We ran vdW-DF3-opt1 on C substituting for Si in Sr2AgGeSi2 (Fmmm) (1 in 8) (remark: doubtful: it includes the strain energy of another functional's geometry) and found that its energy of substitution is 2.38 eV.

We ran DFT-HSE06 on Nb_Ta (site 1 of 2) in TaIr3 (R-3m, #166) (1/12 substitution) and found that its energy of substitution is 0.31 eV.

When Co_Fe (13-fold site) in Fe2Si (P-62m, #189) (1/18 substitution) is calculated with DFT-PBEsol (remark: doubtful: it relaxed to a cell whose proportions differ from the given one's by over 8%), the energy of substitution is -0.03 eV.

We ran SevenNet-l3i5 (machine-learned potential) on Al_Zn (3-fold site) in Y2Zn5Si (P2_1/m, #11) (1/20 substitution) and found that its energy of substitution is -0.15 eV.

We ran DFT-r2SCAN on Zn substituting for Pd in Ca3Pd4Al4 (I-42m) (1 in 12) and found that its energy of substitution is 1.19 eV.

We ran SevenNet-0 (machine-learned potential) on Rh substituting for Co in L12 TiCo3 (Pm-3m) (1 in 24) and found that its energy of substitution is -0.44 eV.

When La_Y in BaYSe2F (P4/mmm, #123) (1/8 substitution) is calculated with DFT-PBEsol, the energy of substitution is 0.52 eV.

We ran DFT-HSE06 on Ni_Pt in A15 Mo3Pt (Pm-3n, #223) (1/8 substitution) and found that its energy of substitution is 0.74 eV.

We ran DFT-r2SCAN on Sn_Zr in reidite (ZrSiO4) (1/8 substitution) and found that its energy of substitution is 6.61 eV.

When Ta_Mg in bridgmanite (MgSiO3) (Pnma, #62) (1/8 substitution) is calculated with DFT-HSE06 (remark: doubtful: it includes the strain energy of another functional's geometry), the energy of substitution is 8.46 eV.

We ran PET-OMat-S (machine-learned potential) on Ti substituting for Mn in MnFe2Al (Fm-3m) (1 in 8) (remark: not the ground state) and found that its energy of substitution is -1.27 eV.

When As_Se in Mg4SeTe3 (R3m, #160) (1/4 substitution) is calculated with DFT-PBEsol, the energy of substitution is 2.68 eV.

We ran PET-OMat-S (machine-learned potential) on Nb_Ta in ZrTaIr2Si2 (P2_1/m, #11) (1/4 substitution) and found that its energy of substitution is -0.13 eV.

When Ti_V (site 2 of 2) in V3Mo8 (C2/m, #12) (1/9 substitution) is calculated with DFT-HSE06 (remark: doubtful: it includes the strain energy of another functional's geometry), the energy of substitution is 0.04 eV.

We ran DFT-HSE06 on Nb_Ta in 1:2 ordered perovskite Ba3CaTa2O9 (1/6 substitution) and found that its energy of substitution is 0.70 eV.

We ran DFT-r2SCAN on Pt_Re in ReSTe (I-4m2, #119) (1/8 substitution) and found that its energy of substitution is 1.07 eV.